Simulation summary

Ga2AlAs3 (Cc, #9) | PBEsol | hole conductivity effective mass (directional harmonic mean) 0.127 mₑ | energy relative to the ordered Imm2 structure -0.011 meV/atom
magnesite (MgCO3) (R-3c), +3% biaxial strain in the (0001) plane, other dimensions held | PBE | mean nearest-neighbour (NN) spacing 1.480 Å | min. C–1NN distance 1.304 Å | longest C bond length in the first coordination shell 1.304 Å
SnBi2S6 (R3), +2% biaxial strain in the (0001) plane, other dimensions held | PBE+D3(BJ) | mean nearest-neighbour (NN) spacing 2.627 Å | min. S–1NN distance 2.550 Å | longest S bond length in the first coordination shell 2.813 Å
GaBNP (P-6m2), at 1 GPa | HSE06@PBE | computed bandgap energy 1.27 eV